barium zinc pyrovanadate (P2<sub>1</sub>/c) / r²SCAN / mean Bader basin volume (Ba): 23.9 Å³ / mean Bader basin volume (Zn): 10.0 Å³ / mean Bader basin volume (V): 7.5 Å³ / mean Bader basin volume (O): 15.3 Å³
C4H8Li2O8 (P-1) / r2SCAN+rVV10 / mean Bader basin volume (Li): 3.0 Å³ / mean Bader basin volume (H): 2.8 Å³ / mean Bader basin volume (C): 5.4 Å³ / mean Bader basin volume (O): 16.6 Å³
SrSbS<sub>2</sub>F (P4/nmm) / r2SCAN+rVV10 / mean Bader basin volume (Sr): 16.6 Å³ / mean Bader basin volume (Sb): 22.0 Å³ / mean Bader basin volume (S): 28.3 Å³ / mean Bader basin volume (F): 13.2 Å³
Fr<sub>2</sub>KTlCl<sub>6</sub> (Fm-3m) / r2SCAN+rVV10 / mean Bader basin volume (Fr): 45.6 Å³ / mean Bader basin volume (K): 18.8 Å³ / mean Bader basin volume (Tl): 17.0 Å³ / mean Bader basin volume (Cl): 34.5 Å³
TiSbS<sub>2</sub> (C2/c) / r²SCAN / mean Bader basin volume (Ti): 9.0 Å³ / mean Bader basin volume (Sb): 28.5 Å³ / mean Bader basin volume (S): 23.4 Å³
BaMnSnSe<sub>4</sub> (Fdd2) / r2SCAN+rVV10 / mean Bader basin volume (Ba): 27.7 Å³ / mean Bader basin volume (Mn): 15.4 Å³ / mean Bader basin volume (Sn): 20.6 Å³ / mean Bader basin volume (Se): 36.5 Å³
C<sub>14</sub>H<sub>16</sub>B<sub>2</sub>FeO<sub>4</sub> (C2/m) / r2SCAN+rVV10 / mean Bader basin volume (Fe): 10.1 Å³ / mean Bader basin volume (H): 6.1 Å³ / mean Bader basin volume (B): 2.1 Å³ / mean Bader basin volume (C): 10.1 Å³ / mean Bader basin volume (O): 16.1 Å³
MgRhSn (P-62m) / r²SCAN / mean Bader basin volume (Mg): 5.9 Å³ / mean Bader basin volume (Rh): 25.2 Å³ / mean Bader basin volume (Sn): 22.9 Å³
CaCoZnP (P4/nmm) / r²SCAN / mean Bader basin volume (Ca): 14.4 Å³ / mean Bader basin volume (Co): 11.4 Å³ / mean Bader basin volume (Zn): 25.1 Å³ / mean Bader basin volume (P): 21.9 Å³
K<sub>2</sub>Mn<sub>2</sub>(P<sub>2</sub>O<sub>7</sub>)F<sub>2</sub> (Pbcn) / r2SCAN+U / mean Bader basin volume (K): 20.1 Å³ / mean Bader basin volume (Mn): 10.0 Å³ / mean Bader basin volume (P): 2.9 Å³ / mean Bader basin volume (O): 16.2 Å³ / mean Bader basin volume (F): 14.0 Å³
Y<sub>2</sub>IrB<sub>6</sub> (Pbam) / r²SCAN / mean Bader basin volume (Y): 12.5 Å³ / mean Bader basin volume (Ir): 16.9 Å³ / mean Bader basin volume (B): 9.1 Å³
Mg14FeCrO16 (Pmmm) / r2SCAN+U / mean Bader basin volume (Mg): 4.5 Å³ / mean Bader basin volume (Fe): 8.9 Å³ / mean Bader basin volume (Cr): 9.3 Å³ / mean Bader basin volume (O): 13.9 Å³
Sr<sub>2</sub>Pd<sub>3</sub>AgGe<sub>4</sub> (P-4m2) / r²SCAN / mean Bader basin volume (Sr): 18.3 Å³ / mean Bader basin volume (Pd): 21.9 Å³ / mean Bader basin volume (Ag): 20.5 Å³ / mean Bader basin volume (Ge): 19.7 Å³
LaYAl (I4mm) / r²SCAN / mean Bader basin volume (La): 30.7 Å³ / mean Bader basin volume (Y): 25.5 Å³ / mean Bader basin volume (Al): 31.8 Å³
CaAs<sub>2</sub>O<sub>6</sub> (C2/c) / r²SCAN / mean Bader basin volume (Ca): 12.6 Å³ / mean Bader basin volume (As): 6.4 Å³ / mean Bader basin volume (O): 13.7 Å³
Ba<sub>2</sub>Au<sub>3</sub>Sn<sub>4</sub>Ge (P-4m2) / r²SCAN / mean Bader basin volume (Ba): 27.4 Å³ / mean Bader basin volume (Au): 28.6 Å³ / mean Bader basin volume (Sn): 25.0 Å³ / mean Bader basin volume (Ge): 24.6 Å³
MnNi<sub>5</sub> (P-62m) / r²SCAN / mean Bader basin volume (Mn): 10.1 Å³ / mean Bader basin volume (Ni): 11.2 Å³
MgPd<sub>9</sub>Te<sub>2</sub> (P4/mmm) / r²SCAN / mean Bader basin volume (Mg): 5.6 Å³ / mean Bader basin volume (Pd): 16.8 Å³ / mean Bader basin volume (Te): 18.8 Å³
La4VOSe6 (P63mc) / r²SCAN / mean Bader basin volume (La): 20.9 Å³ / mean Bader basin volume (V): 12.5 Å³ / mean Bader basin volume (O): 13.7 Å³ / mean Bader basin volume (Se): 30.6 Å³
Pb<sub>3</sub>TeSe<sub>2</sub> (C2/c) / r2SCAN+rVV10 / mean Bader basin volume (Pb): 26.4 Å³ / mean Bader basin volume (Te): 39.0 Å³ / mean Bader basin volume (Se): 32.9 Å³
C<sub>4</sub>H<sub>3</sub>CuI<sub>2</sub>N<sub>2</sub> (P2<sub>1</sub>/c) / r2SCAN+rVV10 / mean Bader basin volume (Cu): 14.8 Å³ / mean Bader basin volume (C): 10.3 Å³ / mean Bader basin volume (N): 13.3 Å³ / mean Bader basin volume (H): 5.7 Å³ / mean Bader basin volume (I): 43.3 Å³
NaCaCeCl<sub>6</sub> (P-31c) / r2SCAN+U / mean Bader basin volume (Na): 10.2 Å³ / mean Bader basin volume (Ca): 13.2 Å³ / mean Bader basin volume (Ce): 20.2 Å³ / mean Bader basin volume (Cl): 36.1 Å³
SrMg<sub>2</sub>S<sub>3</sub> (P-3m1) / r²SCAN / mean Bader basin volume (Sr): 17.6 Å³ / mean Bader basin volume (Mg): 6.0 Å³ / mean Bader basin volume (S): 31.5 Å³
ZrCu<sub>2</sub>Zn<sub>3</sub> (P6<sub>3</sub>/mmc) / r²SCAN / mean Bader basin volume (Zr): 14.5 Å³ / mean Bader basin volume (Cu): 15.2 Å³ / mean Bader basin volume (Zn): 14.3 Å³